| crystal | symmetry | system | functional | remark | result |
|---|---|---|---|---|---|
| Sn3Ge4Se2Te5 | Cm | - | LDA | - | formation energy from the elements -0.17 eV atom⁻¹ |
| orthorhombic Li2ScInTe4 | Fdd2, orthorhombic | - | HSE06 | - | formation energy from the elements -0.98 eV atom⁻¹ |
| tetragonal Mg4In2N | I41/amd, tetragonal | - | PBEsol | - | frequency of the lowest Γ-point optical mode (negative values denote imaginary frequencies) 66.75 cm⁻¹ |
| rhombohedral Zn5Se3Te2 (11-20) surface | R3m, rhombohedral | 6.2 Å thick layer | HSE06 | - | calculated smallest direct gap 2.717 eV |
| hexagonal W3MoS6Se2 | P-6m2, hexagonal | neutral vacant W site (next to 3 S and 3 Se), 36-atom supercell, referenced to the pure elements | r2SCAN+rVV10 | - | formation enthalpy 5.56 eV |
| monoclinic Y2NiGe6 | Pm, monoclinic | substitutional Hf on the Y site (10-fold site), site fraction 1/8 | r2SCAN | - | density of states within about 0.4 eV of the Fermi energy 0.242 states/eV per atom |
| rhombohedral Co2AuSi4 | R-3m, rhombohedral | substitutional Li on the Au site, site fraction 1/4 | r2SCAN | - | substitutional energy 0.06 eV |
| tetragonal IrPt4Pd3 (100) surface | I4/mmm, tetragonal | 9.7 Å thick layer | PBEsol | - | calculated band gap Eg 0.00 eV |
| orthorhombic Sc14HfTi | Amm2, orthorhombic | neutral native Ti interstitial, 32-atom supercell | HSE06 | - | density of states within about 0.4 eV of the Fermi energy 1.057 states/eV per atom |
| tetragonal MgCu2SnTe4 | P-42m, tetragonal | substitutional I on the Te site, site fraction 1/16 | HSE06 | doubtful: the average over energy may be far from the value at the Fermi level itself, and can even change the other way | density of states within about 0.4 eV of the Fermi energy 0.091 states/eV per atom |
| hexagonal WRu5 (10-10) surface | P-62m, hexagonal | 8.2 Å thick layer | r2SCAN | - | density of states within about 0.2 eV of the Fermi energy 1.225 states/eV per atom |
| Ta3W2N5 | P-6m2 | neutral Ta-on-W antisite, 40-atom cell, from the pure elements | HSE06 | doubtful: it includes the strain energy of another functional's geometry | formation enthalpy -3.03 eV |